{"compound": "Al3 Re1 U2", "space_group": "P63/mmc, #194", "method": "PBEsol+SOC", "electronic DOS in a window of about ±0.4 eV centered on the Fermi energy [states/eV per atom]": 1.733, "highest spin moment of any atom [Bohr magnetons]": 1.439, "maximum absolute m_orb over all atomic sites [Bohr magnetons]": 0.930}
{"compound": "Cs1 Li4 Rb1 Sb2", "space_group": "Pmm2, #25", "system": "V_Sb⁰ (site 2 of 2), 32-atom supercell", "method": "HISS", "remark": "doubtful: the k-mesh, or the interpolation on it, may be too coarse", "calculated largest energy gap near the Fermi level [eV]": 0.444, "calculated HOMO-LUMO gap [eV]": 0.444}